DFT results

Ba3In2WO9 (P-3m1) | r2SCAN shifted to the HSE06 gap | optical absorption edge at 1 μm⁻¹ (direct transitions only) 3.96 eV | calculated onset–gap separation (E_onset − E_gap) 0.09 eV | optical absorption edge at 10 μm⁻¹ (direct transitions only) 4.89 eV | direct absorption coefficient at 589 nm 0.00 per μm | ideal solar cell efficiency for a 0.5 μm thick absorber with direct absorption only 0.1 %
C₁₁H₁₆Cl₂N₂OPdS (P-1) | r2SCAN+rVV10 shifted to the HSE06 gap | optical absorption edge at 1 μm⁻¹ (direct transitions only) 3.55 eV | calculated onset–gap separation (E_onset − E_gap) 0.03 eV | optical absorption edge at 10 μm⁻¹ (direct transitions only) 3.57 eV | direct absorption coefficient at 589 nm 0.00 per μm | ideal solar cell efficiency for a 0.5 μm thick absorber with direct absorption only 1.1 %
Tl₂BiAuBr₆ (P1) | r2SCAN shifted to the HSE06 gap + spin-orbit coupling | optical absorption edge at 1 μm⁻¹ (direct transitions only) 2.95 eV | calculated onset–gap separation (E_onset − E_gap) 0.26 eV | optical absorption edge at 10 μm⁻¹ (direct transitions only) 3.03 eV | direct absorption coefficient at 589 nm 0.00 per μm | ideal solar cell efficiency for a 0.5 μm thick absorber with direct absorption only 4.7 %
ordered Ga₁.₅Al₀.₅O₃ (R-3) | r2SCAN shifted to the HSE06 gap | optical absorption edge at 1 μm⁻¹ (direct transitions only) 5.46 eV | calculated onset–gap separation (E_onset − E_gap) 0.18 eV | optical absorption edge at 10 μm⁻¹ (direct transitions only) 6.22 eV | direct absorption coefficient at 589 nm 0.00 per μm | ideal solar cell efficiency for a 0.5 μm thick absorber with direct absorption only 0.0 %
LiSCN (lithium rhodanide) (Pnma) | r2SCAN shifted to the HSE06 gap | optical absorption edge at 1 μm⁻¹ (direct transitions only) 5.32 eV | calculated onset–gap separation (E_onset − E_gap) 0.63 eV | optical absorption edge at 10 μm⁻¹ (direct transitions only) 5.57 eV | direct absorption coefficient at 589 nm 0.00 per μm | ideal solar cell efficiency for a 0.5 μm thick absorber with direct absorption only 0.0 %
RbAgAc2F8 (Pmmm) | r2SCAN shifted to the HSE06 gap | optical absorption edge at 1 μm⁻¹ (direct transitions only) 7.70 eV | calculated onset–gap separation (E_onset − E_gap) 2.29 eV | optical absorption edge at 10 μm⁻¹ (direct transitions only) 8.02 eV | direct absorption coefficient at 589 nm 0.00 per μm | ideal solar cell efficiency for a 0.5 μm thick absorber with direct absorption only 0.0 %
RbPa(BO3)2 (C2/c) | r2SCAN shifted to the HSE06 gap | optical absorption edge at 1 μm⁻¹ (direct transitions only) 5.27 eV | calculated onset–gap separation (E_onset − E_gap) 0.11 eV | optical absorption edge at 10 μm⁻¹ (direct transitions only) 5.70 eV | direct absorption coefficient at 589 nm 0.00 per μm | ideal solar cell efficiency for a 0.5 μm thick absorber with direct absorption only 0.0 %
CaMnTeO6 (P-31c) | r2SCAN+U shifted to the HSE06 gap | optical absorption edge at 1 μm⁻¹ (direct transitions only) 4.36 eV | calculated onset–gap separation (E_onset − E_gap) 0.05 eV | optical absorption edge at 10 μm⁻¹ (direct transitions only) 4.52 eV | direct absorption coefficient at 589 nm 0.00 per μm | ideal solar cell efficiency for a 0.5 μm thick absorber with direct absorption only 0.0 %